Simulation summary

formula; symmetry; functional; volume per atom [Å^3/atom]
rhombohedral GaO₃Y; R-3c; DFT (PBEsol); 11
cubic H₆KRhSr; F-43m; DFT (PBEsol); 13
Li3LaAs2; P-3m1; r²SCAN+D3(BJ); 19
monoclinic BiGdO₂S; Cm; DFT (PBEsol); 20